Simulation summary

charge-compensated Ba-doped tetragonal Hf0.75Zr0.25O2 (P42/nmc) with Ba on 6.25% of cation sites and vacancies on 3.12% of O sites, zero external stress, random alloy modelled by one Hf23Zr7Ba2O62 SQS by PBEsol (remark: the same calculation in r2SCAN+rVV10 missed its lab check; the tetragonal cell is distorted, and is tetragonal only on average) -> energy relative to the polar Pca21 phase -1.9 meV per formula unit
wurtzite AlN, substitutional Zn on the Al site paired with an Al vacancy, charge -1, spin 3/2, about Cs symmetry, nucleus: Al with 4 N at 1.84 to 1.89 Å, 1.84 Å from the atom with the most spin, mean of 2 alike by HSE06 (remark: the isotropic part lacks core polarization) -> isotropic ²⁷Al hyperfine coupling a -9.25 MHz, axial ²⁷Al hyperfine coupling b (A∥ = a + 2b) 0.51 MHz
Si2Cl6* dissociation into SiCl2SiCl3* and Cl* on Si-terminated Mo3Si(110) with 14.8 preadsorbed F atoms per nm², supercell area of 1.35 nm² by harmonic transition-state theory on RPBE//rev-vdW-DF2 (remark: the layer has a lower arrangement that the search missed; the surface itself rearranges; counts from the reactant's rearranged layer; the top may be too high, as its layer is in a higher form than the reactant's; may include a further rebuilding of the surface; a lower path may have been missed; may be too fast, as any rise to the separated fragments isn't counted) -> log10 of the reaction probability per collision from the gas (300 °C, if the layer doesn't block it) -43.7
monoclinic ZrO2 (P21/c), substitutional Ag on the Zr site, net magnetization 1 μB (q = +2), 0 μB (q = +1), metastable geometry for q = +1 by HSE06 (remark: the same atoms are lower as another defect; from an extrapolated curve; such values missed their lab check) -> relaxation energy (charge +2, from the geometry of charge +1) 0.99 eV, Huang Rhys factor (charge +2, from the geometry of charge +1) 24
gaseous Hf(OMe)4(NMe3), name: tetramethoxo(trimethylamine)hafnium by binary-encounter-Bethe (BEB) theory on G0W0 levels//ωB97X-D3(BJ) (remark: not checked against measurements) -> total electron-impact ionization cross section at 10 eV 0.134 Å², total electron-impact ionization cross section at 12 eV 1.69 Å², total electron-impact ionization cross section at 15 eV 4.76 Å², total electron-impact ionization cross section at 20 eV 12.6 Å², total electron-impact ionization cross section at 30 eV 24.1 Å², total electron-impact ionization cross section at 50 eV 34.0 Å²
amorphous In-Zn oxide (In:Zn = 2:1), O atom (bonded to 2 In and 2 Zn at 2.01 to 2.20 Å), defect-free, quenched sample 5 by HSE06 on r2SCAN geometries (remark: such values missed their lab check; a learned potential made the glass) -> quadrupole coupling C_Q of ¹⁷O 1.22 MHz
regular O atom near the interface of nitrided SiO2 on the polar faces of 4H-SiC, 1.5 Å into the amorphous SiO2 from interface 2, the C face, (000-1), of 4H-SiC against nitrided SiO2, total charge +1, reaction: H in a bond of the channel → H on the interface's O by HISS (remark: one path at one site in one model; not checked against measurements) -> forward barrier 0.62 eV, reverse barrier 1.74 eV, reaction energy (final less initial state) -1.12 eV
reaction AlH3(N(CH3)3)* → AlH3* + N(CH3)3* on Mo(110) precovered with 2.9 (CH3)3CN per nm², supercell area of 1.75 nm² by harmonic transition-state theory on r2SCAN+rVV10//rev-vdW-DF2 (remark: the same calculation in rev-vdW-DF2 missed its lab check on clean surfaces' barriers; only an estimate, as no saddle converged; may be too fast, as any rise to the separated fragments isn't counted) -> log10 of the reaction probability per collision from the gas (300 °C, if the layer doesn't block it) 0.0